{"compound": "BeHgS2", "space_group": "Pmc21", "method": "optPBE-vdW", "formation energy per atom [eV per atom]": -0.64}
{"compound": "GaAl2BSb4", "space_group": "No. 160", "method": "optB86b-vdW", "remark": "doubtful: it includes the strain energy of another functional's geometry", "formation energy per atom [eV per atom]": 0.11}
{"compound": "La2AsTe", "space_group": "No. 123", "method": "DFT-PBEsol", "formation energy per atom [eV per atom]": -1.57}
{"compound": "GaAl2N2P", "space_group": "I-4m2", "method": "PET-OMat-S (machine-learned potential)", "formation energy per atom [eV per atom]": -0.65}
{"compound": "CdZnTe2", "space_group": "No. 8", "method": "hybrid DFT (HSE06)", "formation energy per atom [eV per atom]": -0.60}
{"compound": "SrCoRuGe2", "space_group": "No. 119", "method": "DFT-PBEsol", "formation energy per atom [eV per atom]": -0.48}
{"compound": "Mg2Zr2Zn", "space_group": "No. 139", "method": "optB86b-vdW", "formation energy per atom [eV per atom]": -0.10}
{"compound": "HfCuPtPd", "space_group": "No. 47", "method": "rSCAN", "remark": "doubtful: it includes the strain energy of another functional's geometry", "formation energy per atom [eV per atom]": -0.64}
{"compound": "Ti2PdAg", "space_group": "No. 225", "method": "DFT-PBEsol", "formation energy per atom [eV per atom]": -0.16}
{"compound": "LaYPdCu", "space_group": "No. 38", "method": "hybrid DFT (HSE06)", "formation energy per atom [eV per atom]": -0.60}
{"compound": "Zr3Ag3Cu2", "space_group": "No. 189", "method": "DFT (r2SCAN)", "formation energy per atom [eV per atom]": -0.05}
{"compound": "GaIn4AsN4", "space_group": "No. 8", "method": "hybrid DFT (HSE06)", "formation energy per atom [eV per atom]": 0.04}
{"compound": "RbLaPbF6", "space_group": "No. 143", "method": "r²SCAN+rVV10", "formation energy per atom [eV per atom]": -3.57}
{"compound": "KRbPdO2", "space_group": "C2/m", "method": "TPSS", "remark": "doubtful: it includes the strain energy of another functional's geometry", "formation energy per atom [eV per atom]": -0.97}
{"compound": "BaPt2B2C", "space_group": "No. 139", "method": "r²SCAN+rVV10", "formation energy per atom [eV per atom]": -0.46}
{"compound": "MgPb2SSe2", "space_group": "No. 36", "method": "DFT (r2SCAN)", "formation energy per atom [eV per atom]": -0.92}
{"compound": "Ti2RhPtAl2", "space_group": "No. 187", "method": "PET-OMat-S (machine-learned potential)", "formation energy per atom [eV per atom]": -0.84}
{"compound": "InGa2NPAs", "space_group": "No. 1", "method": "DFT (r2SCAN)", "formation energy per atom [eV per atom]": -0.27}
{"compound": "BaLu3", "space_group": "No. 123", "method": "BEEF-vdW", "formation energy per atom [eV per atom]": 0.20}
{"compound": "Li2AlCoO4", "space_group": "No. 10", "method": "RPA@r²SCAN", "formation energy per atom [eV per atom]": -2.36}
{"compound": "CsKLi2Te2", "space_group": "No. 164", "method": "PET-OMAD-S+D3(BJ) (machine-learned potential)", "formation energy per atom [eV per atom]": -1.05}
{"compound": "Sc4Zn3Ga", "space_group": "No. 166", "method": "DFT-PBEsol", "formation energy per atom [eV per atom]": -0.47}
{"compound": "Nb4Ag3", "space_group": "No. 191", "method": "r²SCAN+rVV10", "remark": "doubtful: it includes the strain energy of another functional's geometry", "formation energy per atom [eV per atom]": 0.31}
{"compound": "Ti2WSi6", "space_group": "No. 21", "method": "SCAN+rVV10", "formation energy per atom [eV per atom]": -0.47}